Simulation summary

When a neutral Co vacancy in RuRh3Co2Al6 in P4/mmm (48-atom cell, from the pure elements) is calculated with DFT (r2SCAN), the formation energy E_f is 1.43 eV.
We ran r²SCAN+rVV10 on a neutral native sulfur interstitial (S(i)) in Ge1 La2 S5 in Pbam (vs. pure elements, 32 atoms/cell) and found that its formation energy E_f is 1.23 eV.
When a neutral Zr-on-V antisite in ZrVSe4 in P21 (24-atom cell, from the pure elements) is calculated with DFT (r2SCAN) (remark: doubtful: it includes the strain energy of another functional's geometry), the formation energy E_f is -1.90 eV.
When a neutral germanium vacancy defect (VGe) in ordered LaNiGe0.5Si0.5 in P-6m2 (vs. pure elements, 24 atoms/cell) is calculated with AM05 (remark: doubtful: it includes the strain energy of another functional's geometry), the formation energy E_f is 2.84 eV.
When neutral tungsten on the niobium site (WNb) (site 4 of 6) in Nb14 Rh1 W1 in Cmmm (vs. pure elements, 32 atoms/cell) is calculated with hybrid DFT (HSE06) (remark: doubtful: it includes the strain energy of another functional's geometry), the formation energy E_f is 0.31 eV.
When a neutral niobium vacancy defect (VNb) in Nb1 W3 in Fm-3m (W-rich limit, 32-atom supercell) is calculated with PET-OMat-S (machine-learned potential), the formation energy E_f is 3.96 eV.
When a neutral scandium vacancy defect (VSc) (next to 12 Al, 1 La and 3 Sc) in Al8 La1 Sc3 in P3m1 (vs. pure elements, 36 atoms/cell) is calculated with DFT (r2SCAN), the formation energy E_f is 2.77 eV.
When neutral platinum on the rhodium site (PtRh) in Pt5 Rh1 Y2 in Pbam (vs. pure elements, 32 atoms/cell) is calculated with PET-MAD-S 1.6 (machine-learned potential), the formation energy E_f is -0.59 eV.
When neutral platinum on the cobalt site (PtCo) (site 2 of 2) in Al5 Co2 Ni2 Pt1 in P4mm (vs. pure elements, 40 atoms/cell) is calculated with DFT (PBEsol), the formation energy E_f is -0.59 eV.
When a neutral indium vacancy defect (VIn) (site 3 of 8) in ordered InP0.375As0.125Sb0.5 in Pm (vs. pure elements, 32 atoms/cell) is calculated with MACE-MPA-0+D3(BJ) (machine-learned potential), the formation energy E_f is 1.59 eV.
We ran PET-OMat-S (machine-learned potential) on a neutral aluminum vacancy defect (VAl) in ordered W2.5Mo0.5Al in P-4m2 (vs. pure elements, 32 atoms/cell) and found that its formation energy E_f is 3.70 eV.
When a neutral tin vacancy defect (VSn) in ordered Ba0.5Sr0.5ZnSn in P-3m1 (vs. pure elements, 24 atoms/cell) is calculated with r²SCAN+SOC, the formation energy E_f is 2.53 eV.